DFT results

crystal & system & theory & remark & XPS chemical shift of Co 2p3/2 from the substrate component [eV] & initial-state component of the Co 2p3/2 binding energy shift with respect to the substrate line [eV] & ΔBE_final(Co 2p3/2) vs. substrate peak [eV] \\
\hline
clean Co(0001) surface & surface Co atom (bonded to 9 Co, and to Cl and Mo of the adsorbate; 0.1 Å above the adsorbate-free surface's top heavy atom; one of 4 alike) beside intact adsorbed MoCl5, coverage 1.19 per nm² & r²SCAN ΔSCF on r²SCAN+rVV10 geometries & its lab check passed, but had no case like this; at best metastable, as a reacted form is lower; about the mean of a spin-split line & -0.20 & -0.14 & -0.06 \\